Within PBEsol, BaRuAs [P4/nmm] (on the lattice of BaRuP) is found to have a softest optical mode frequency at q = 0 (negative if unstable) of 65.47 cm^-1.
Within r²SCAN, barium aluminum tantalate [Fm-3m] is found to have an isotropic shear modulus μ (Hill approximation) of 106.2 GPa, an E_VRH of 265.9 GPa, an elastic modulus C11 of 272.9 GPa, an elastic modulus C12 of 131.8 GPa, an elastic modulus C44 of 139.7 GPa and a maximum zone-centre vibrational frequency of the computational cell of 785.2 cm^-1.
AgAuSn [I4mm] was studied in r2SCAN+rVV10 (remark: doubtful: it includes the strain energy of another functional's geometry), where its formation energy equals -0.04 eV atom⁻¹.
Within PET-OMat-S (machine-learned potential), zinc blende gallium nitride ((110) plane strained biaxially by +3%) is found to have an elastic strain energy of 23.72 meV/atom and an avg. in-plane stress (+ = tension) of 10.32 GPa.
ScAlN2 [R3m] was studied in LDA (remark: doubtful), where its average electron effective mass equals 1.64 m0.
Within PBEsol, SrC2N2Se2 [C2/c] (remark: doubtful) is found to have a direction-averaged hole mass mh (harmonic mean) of 1.670 m0.
orthorhombic mercury(II) oxide ((001) plane strained biaxially by +2%) was studied in rVV10 (remark: without LO-TO splitting), where its maximum zone-center phonon frequency (no LO-TO splitting) equals 539 cm^-1.
Within r²SCAN, BaRh2As [R-3m] is found to have an electron-phonon resistivity at 300 K of 37.9 μΩ-cm.
Within vdW-DF, IrPdSi2 [Pmn21] is found to have a density of states within about 0.2 eV of the Fermi energy of 0.191 states/eV per atom.
Within HSE06+D3(BJ), TiMo3S6Te2 [P3m1] ((0001) plane strained biaxially by +1.5%) is found to have a volume per atom of 18.9 Å³ per atom.
NaAg2TlCl6 [R3] was studied in LDA, where its volume per atom equals 22.8 Å³ per atom.
Lu2BiSbO6 [R3] (-0.5% biaxial strain in the (0001) plane) was studied in PBEsol+D3, where its calculated minimum direct band gap equals 3.032 eV.
Within r²SCAN, Hg2ZnSeTe2 [Imm2] (at 3 GPa) (remark: without LO-TO splitting) is found to have a maximum zone-center phonon frequency (no LO-TO splitting) of 194 cm^-1.
Within RPA@r2SCAN, Nb2CuGe [P4/mmm] is found to have a formation energy of -0.19 eV atom⁻¹.
MgSc2SiO6 [R3] was studied in r2SCAN+D3(BJ)-ATM (remark: doubtful: it includes the strain energy of another functional's geometry), where its formation energy equals -3.39 eV atom⁻¹.
TiNiAl2 [Cmcm] was studied in BEEF-vdW (remark: doubtful: the average over energy may be far from the value at the Fermi level itself, and can even change the other way), where its density of states within about 0.2 eV of the Fermi energy equals 0.626 states/eV per atom.